[r2SCAN+rVV10] HfCd7Sn8Sb8As8 (space group P1): largest atomic moment = 0.32 μB, magnetisation = 0.00 T, size of the spin polarisation at Fermi level = 0.00 %, lead of parallel spins over the best other order = -17 meV per magnetic atom
[r2SCAN+rVV10] K₃GdI₃Cl₃ (space group R3) (remark: the magnetic order is undecided): largest atomic moment = 6.95 μB, magnetisation = 0.21 T, lead of parallel spins over the best other order = 0.0 meV per magnetic atom
[HSE06] Ca₇InV₈O₁₆ (space group C2): largest atomic moment = 2.22 μB, magnetisation = 0.00 T, lead of parallel spins over the best other order = -124 meV per magnetic atom
[r2SCANh] Ca₈MnGe₇O₂₄ (space group P1̄) (remark: the magnetic order is undecided): largest atomic moment = 2.53 μB, magnetisation = 0.09 T, lead of parallel spins over the best other order = -1 meV per magnetic atom
[r²SCAN] La₃Ga (space group Pm3̄m) (remark: the magnetic order is undecided): largest atomic moment = 0.09 μB, magnetisation = 0.04 T, size of the spin polarisation at Fermi level = 13 %, lead of parallel spins over the best other order = 1 meV per magnetic atom
[r²SCAN] Bi3OsTa12O36 (space group Cm) (remark: the magnetic order is undecided): largest atomic moment = 3.10 μB, magnetisation = 0.09 T, lead of parallel spins over the best other order = -1 meV per magnetic atom
[r2SCAN+U+rVV10] FeTiO3 (space group P-1): largest atomic moment = 3.41 μB, magnetisation = 0.00 T, lead of parallel spins over the best other order = -3 meV per magnetic atom; vs experimental value: FeTiO3 (R-3): ordered moment 4 μB (for Fe, approximate, neutron diffraction)
[r²SCAN] Y₁₂Co₆Si (space group Im3̄): largest atomic moment = 0.95 μB, magnetisation = 0.01 T, size of the spin polarisation at Fermi level = 5 %, lead of parallel spins over the best other order = 11 meV per magnetic atom
[r2SCAN+U] V(SO₄)₂ (space group P1) (remark: the magnetic order is undecided): largest atomic moment = 0.85 μB, magnetisation = 0.08 T, lead of parallel spins over the best other order = 1 meV per magnetic atom
[HSE06] ZnMnTi₂O₆ (space group R3): largest atomic moment = 4.17 μB, magnetisation = 0.00 T, lead of parallel spins over the best other order = -3 meV per magnetic atom
[r²SCAN] Mn3Ni2RhP3 (space group Amm2): largest atomic moment = 3.61 μB, magnetisation = 0.00 T, size of the spin polarisation at Fermi level = 0.00 %, lead of parallel spins over the best other order = -20 meV per magnetic atom
[r²SCAN] SmCo₉Si₂ (space group I4₁/amd) (remark: 4f moments left out): largest atomic moment = 1.60 μB, magnetisation = 1.01 T, size of the spin polarisation at Fermi level = 29 %, lead of parallel spins over the best other order = 63 meV per magnetic atom; vs experimental value: saturation moment per atom 0.717 μB
[r²SCAN] Ga₂V₃O₈ (space group P6₃mc): largest atomic moment = 1.31 μB, magnetisation = 0.00 T, lead of parallel spins over the best other order = -8 meV per magnetic atom
[r2SCAN+rVV10] Pu₈P₄HCl₈ (space group R3m) (remark: the magnetic order is undecided): largest atomic moment = 4.89 μB, magnetisation = 0.00 T, size of the spin polarisation at Fermi level = 0.00 %
[r²SCAN] MnCoSn₄ (space group I422): largest atomic moment = 3.27 μB, magnetisation = 0.00 T, size of the spin polarisation at Fermi level = 0.00 %, lead of parallel spins over the best other order = -57 meV per magnetic atom
[r²SCAN] Sc6O (space group P-31m): largest atomic moment = 0.19 μB, magnetisation = 0.00 T, size of the spin polarisation at Fermi level = 0.00 %, lead of parallel spins over the best other order = -4 meV per magnetic atom